{"compound": "As0.15Te0.33Se0.26S0.26 glass", "method": "r²SCAN+rVV10", "remark": "a learned potential made the glass", "density [g/cm^3]": 4.47}
{"compound": "La–Al–O glass (20 at.% La, 20 at.% Al and 60 at.% O)", "system": "substitutional chlorine on the oxygen site (ClO)", "method": "HSE06", "remark": "this method missed its lab check; a learned potential made the glass; only 3 of 6 sites gave a value", "σ of the vertical level E − EV over sites, q = -1 → 0 [eV]": 0.62}